First-principles data

Crystal	Symmetry	Functional	E_vac − E_F [eV]
full-Heusler Co2MnSn (210)	-	DFT-r2SCAN	4.2
Dy2Hg3 (01-18)	R-3m, #166	DFT-r2SCAN	3.7
ScCuSi (101)	Pnma, #62	DFT-r2SCAN	3.5
MgZr5Ru6 (01-12)	P-3m1, #164	DFT-r2SCAN	3.7